Q: What does DFT (r2SCAN) give for the 193Ir Mössbauer spectrum of Y2NbIr3 in P63/mmc?
A: The quadrupole splitting (QS) at the Ir site is 2.80 mm/s, the Ir-site V_zz is 17.1 ×10²¹ V/m² and the η of the EFG at Ir is 0.62.

Task: estimate the DFT (r2SCAN) result for the 193Ir nuclear gamma resonance (NGR) spectrum of SrIrGe2 in No. 63.
Answer: quadrupole splitting (QS) at the Ir site 2.28 mm/s, Ir-site V_zz 13.6 ×10²¹ V/m² and η of the EFG at Ir 0.72

Task: estimate the DFT (r2SCAN) result for the 193Ir nuclear gamma resonance (NGR) spectrum of LaIrAs2 in No. 166.
Answer: quadrupole splitting (QS) at the Ir site 0.70 mm/s, Ir-site V_zz 4.56 ×10²¹ V/m² and η of the EFG at Ir 0.00